Li4RhH4 [#87]; r2SCAN+rVV10; net magnetic moment 0.0 μB/atom
lithium aluminum tetrafluoride [#20]; r²SCAN; theoretical least direct gap 8.57 eV